Within r²SCAN, substitutional C on an O site with added H near the amorphous Al2O3/amorphous InGa3Zn2O8 interface (at a depth of 1.0 Å in amorphous InGa3Zn2O8 from interface 1) (remark: one site in one model; a metastable level in HSE06; the glass itself may hold the carrier; includes a wider rearrangement of the stack; the same calculation in HSE06 missed its lab check) is found to have an E(0/-1) − EV, with EV of amorphous InGa3Zn2O8 of 1.37 eV.